- CaPt₆CuB₂ (space group P6/mmm): r2SCAN meta-GGA Drude plasma energy ħΩ_p 5.87 eV, rms Fermi velocity ⟨v_F²⟩^(1/2) 8.13 ×10⁵ m/s, product of electrical resistivity ρ and carrier mean free path λ 12.1 ×10⁻¹⁶ Ω m², smallest principal plasma frequency 4.94 eV, plasma frequency along the direction where it is highest 7.38 eV, resistivity–mean free path product along the best axis 8.33 ×10⁻¹⁶ Ω m²
- Y5As4S (space group Immm): r2SCAN meta-GGA yttrium 4d occupation number per atom 2.0, arsenic 4s occupation number per atom 1.5, E_F-referenced center of mass of the occupied As 4s partial DOS -11.07 eV, arsenic 4p occupation number per atom 4.0, E_F-referenced center of mass of the occupied As 4p partial DOS -2.98 eV, sulfur 3p occupation number per atom 4.8
- YNi3Al2 (space group P6/mmm): r2SCAN meta-GGA ⟨V_Bader⟩(Y) 15.2 Å^3, ⟨V_Bader⟩(Ni) 19.2 Å^3, ⟨V_Bader⟩(Al) 7.6 Å^3
- CeVSb₃ (space group Pbcm): r2SCAN+rVV10 ⟨V_Bader⟩(Ce) 21.8 Å^3, ⟨V_Bader⟩(V) 12.6 Å^3, ⟨V_Bader⟩(Sb) 30.4 Å^3
- Fr₂LiGa₃F₁₂ (space group R3̄m): r2SCAN meta-GGA electric field gradient V_zz at Fr 2.95 ×10²¹ V/m², Fr quadrupolar asymmetry parameter η_Q 0.00, electric field gradient V_zz at Li -0.017 ×10²¹ V/m², Li quadrupolar asymmetry parameter η_Q 0.00, Li quadrupolar coupling constant C_Q (absolute value) 0.017 MHz, Li NQR frequency ν_NQR (highest line) 0.008 MHz
- Cs₂SrP₂O₆ (space group R3̄m): r2SCAN meta-GGA first-neighbor distance r(P–O) 1.54 Å, first-neighbor distance r(Sr–O) 2.52 Å, first-neighbor distance r(Cs–O) 3.14 Å
- La₅Te₅S (space group C2/m): r2SCAN+rVV10 ε_1 at 633 nm 5.6, imaginary permittivity ε″ at 633 nm 2.3
- Hf2Ni2Al (space group Cmmm): r2SCAN meta-GGA Drude plasma energy ħΩ_p 4.63 eV, rms Fermi velocity ⟨v_F²⟩^(1/2) 4.56 ×10⁵ m/s, product of electrical resistivity ρ and carrier mean free path λ 11.1 ×10⁻¹⁶ Ω m², smallest principal plasma frequency 3.28 eV, plasma frequency along the direction where it is highest 5.72 eV, resistivity–mean free path product along the best axis 7.65 ×10⁻¹⁶ Ω m²